1. tetragonal CsAgCdS2 (space group I-4m2, no. 119): BLYP shear modulus (Hill average) 10.09 GPa, Young's modulus (Hill average) 26.25 GPa, elastic constant C11 51.54 GPa, elastic constant C12 9.67 GPa, elastic constant C13 11.41 GPa
2. hexagonal Pb3Si3N8 (space group P-6, no. 174), in the unit cell of Ge3Si3N8: PET-OMAD-S (machine-learned potential) shear modulus (Hill average) 34.07 GPa, Young's modulus (Hill average) 97.48 GPa, elastic constant C11 348.3 GPa, elastic constant C12 203.2 GPa, elastic constant C13 140.1 GPa, elastic constant C33 450.8 GPa
3. TiMnIrNi (space group P42/mmc): PET-OMat-S (machine-learned potential) shear modulus (Hill average) 78.33 GPa, Young's modulus (Hill average) 203.3 GPa, elastic constant C11 226.4 GPa, elastic constant C12 105.6 GPa, elastic constant C13 147.3 GPa, elastic constant C33 289.4 GPa
4. trigonal CaBeSbH (space group P3m1, no. 156): SevenNet-0 (machine-learned potential) shear modulus (Hill average) 17.23 GPa, Young's modulus (Hill average) 46.24 GPa, elastic constant C11 79.10 GPa, elastic constant C12 46.29 GPa, elastic constant C13 34.44 GPa, elastic constant C33 58.98 GPa